Simulation summary

LAK on r2SCAN geometries run on amorphous InGaZnO4 (a-InGaZnO4), Zn atom (bonded to 5 O; to 4 O without the defect; 3.96 Å from the defect) at an O vacancy holding one H (charge -1; as H on metal; the missing O was bonded to 1 Ga and 2 Zn; nearest metals Ga at 1.8 Å, Zn at 2.1 Å, In at 2.5 Å, Zn at 3.0 Å and Zn at 3.4 Å) (remark: such values missed their lab check; a learned potential made the glass; metals trap two of the electrons, and in HSE06 such forms are almost never as stable as charge +1; includes a lasting rearrangement of the glass; the sign means little, as η is near 1) finished: quadrupole coupling C_Q of ⁶⁷Zn = 30.1 MHz
HSE06 on r2SCAN geometries run on amorphous In-Ga-Zn oxide (In:Ga:Zn = 5:1:6), Zn atom (bonded to 4 O at 1.90 to 2.16 Å), defect-free, quenched sample 2 (remark: such values missed their lab check; a learned potential made the glass; the sign means little, as η is near 1) finished: quadrupole coupling C_Q of ⁶⁷Zn = -24.0 MHz